crystal  system  theory  remark  minimum bond length d(Sn–Te) for Sn in 5-fold coordination [Å]  longest Sn–Te contact around Sn in 5-fold coordination [Å]
monolayer of SnTe isostructural with SnS  at -2% biaxial strain, uniform polarization reversal at fixed lattice, at the transition state  r2SCAN+rVV10  not checked against measurements  2.90  3.20